DFT results

| crystal | symmetry | system | method | remark | result |
|---|---|---|---|---|---|
| MoSi2 | I4/mmm | molybdenum-site gallium | PBEsol | not checked against measurements; may not be converged with the cell's size | formation energy relative to the most stable Ga site in the extreme Mo-rich limit, where a native defect has zero formation energy 7.63 eV; formation energy relative to the most stable Ga site in the extreme Si-rich limit, where a native defect has zero formation energy 0.00 eV; formation energy relative to the most stable Ga site, at the midpoint of the chemical potential range 3.32 eV |
| (31-43) twin boundary in hcp Os | - | - | r2SCAN | - | distance from the center of the largest interstitial hole to the nearest nucleus 2.19 Å |
| SnCl4 adsorbed on the clean Ru(0001) surface | - | coverage 0.99 per nm², reacted: split into Sn (on Ru) and 4 × Cl (on Ru), 4 Sn-Cl bonds opened | r2SCAN+rVV10 | - | total Bader charge of the atoms originally in the adsorbate -1.52 e; ΔΦ -0.28 eV |
| C2H5* → CH3CH* + H* on the Si-terminated NiSi2(111) surface | - | - | r2SCAN+rVV10//rev-vdW-DF2 | not checked against measurements | reaction energy E_rxn, non-interacting separate adsorbates 1.06 eV |